DFT results

LC-ωPBE-D3(BJ)/SMD//B3LYP-D4 predicts that the reaction in which H₂O₂ in water oxidizes the germanium–silicon bond of the SiGe model cluster Ge(SiH₃)(OH)₂-SiH₃ (with 2 more explicit water molecules and 1 mol dm⁻³ etchant, oxidation in more than one step, not the most favourable route found) (remark: this method missed its lab check; ωB97M-V's barriers for Ge and SiGe are far above those from measured etch rates) has a Gibbs energy barrier at 25 °C (largest rise from the reactants or any minimum reached first) of 116.8 kJ/mol. HSE06 ΔSCF on r²SCAN+rVV10 geometries predicts that a C atom (bonded to O and 2 C, and to O of the surface) of intact adsorbed hexafluoroacetylacetone (enol) on amorphous HfO₂ with a surface OH density of 6.7 nm⁻² (adsorbed at a surface density of 0.84 × 10¹⁴ per cm²) (remark: its lab check passed, but had no case like this; one small patch, and a learned potential made the glass; at best metastable, as a reacted form is lower; a bond of the surface opens) has a core-level C 1s binding energy (from the vacuum level of the adsorbate-free surface, calibrated to one measured line) of 293.73 eV. ωB97M-V//PBE0-D3(BJ) predicts that the gas-phase reaction AlMe2Cl(NHMe2) → AlMe2Cl + HNMe2 (remark: this method missed its lab check) has a bond dissociation enthalpy at 298 K of 134.4 kJ/mol, a Gibbs energy of reaction at 298 K and 1 bar of 83 kJ/mol, a Gibbs energy of reaction at 500 K and 1 bar of 48 kJ/mol and a Gibbs energy of reaction at 700 K and 1 bar of 14 kJ/mol. transition-state theory on r²SCAN+rVV10 predicts that tricarbonyl(trimethylenemethane)ruthenium adsorbed on a full inhibitor layer of acetic acid (bound by AcOH + OH* → C2H3O2* + H2O; 3.8 per nm²) on amorphous RuO₂ film on Ru(0001) bearing 3.8 OH/nm² (model of the native oxide on Ru) (supercell area 1.57 nm², p_gas = 10 Pa) (remark: not checked against measurements; one patch of a glass that a learned potential made; with estimated vibrations) has a log10 of the equilibrium fractional coverage by the intact molecule, ignoring reactions (250 °C) of -6.1. DD-r²SCAN gives Te on O's site in β-Ga2O3 (C2/m) (on the O site with 3 Ga neighbours at a mean 1.91 Å, net spin 1 μB at charge +5 and 0 μB at charge +4) (remark: it has rearranged away from the named sites; one charge is never the lowest (negative U); the same atoms are lower as another defect; an unsure charge correction; such values missed their lab check) an emission width at 0 K (electron capture at charge +5) of 0.50 eV. r²SCAN+rVV10 gives a free-standing (1̄01) slab of monoclinic (P21/c) Hf₀.₅Zr₀.₅O₂ with 8 cation layers (Hf and Zr on alternate atomic planes, top and bottom surfaces each with 2 × (2 F in place of one O) per 35 Å² cell) (remark: not checked against measurements) a surface stress along the cell's 5.21 Å edge (positive if tensile) of -0.95 N/m, a surface stress perpendicular to the cell's 5.21 Å edge (positive if tensile) of -1.03 N/m and a magnitude of the shear surface stress along the cell's 5.21 Å edge of 0.00 N/m. harmonic transition-state theory on optB88-vdW//rev-vdW-DF2 gives the reaction cyclo[CH(CH(CH3)2)CH2CH2CH(CH3)CH2CH2]* → cyclo[C(CH(CH3)2)CH2CH2CH(CH3)CH2CH2]* + H* on Ru(0001) (remark: the same calculation in rev-vdW-DF2 missed its lab check on barriers) a log10 of the forward rate constant in s⁻¹ (200 °C) of 2.5, a log10 of the forward rate constant in s⁻¹ (300 °C) of 4.3, a log10 of the forward rate constant in s⁻¹ (400 °C) of 5.6, a log10 of the backward rate constant in s⁻¹ (300 °C, per site at unit coverages) of 7.2 and a log10 of the reaction probability per collision from the gas (300 °C) of -1.7. PBEsol on HSE06 geometries gives the vacancy-vacancy pair (Va_O–Va_La) in hexagonal La₂O₃ (charge -2, spin 1/2, on the O site with 4 La at a mean 2.39 Å, about Cs symmetry, nucleus: O with 6 La at 2.65 to 2.88 Å, 5.11 Å from the atom with the most spin) an isotropic ¹⁷O hyperfine coupling a of -2.39 MHz, an axial ¹⁷O hyperfine coupling b (A∥ = a + 2b) of -0.75 MHz, a quadrupole coupling eQVzz/h of ¹⁷O of 0.75 MHz and a net spin on the atom (in its Voronoi cell) of 0.030 electrons.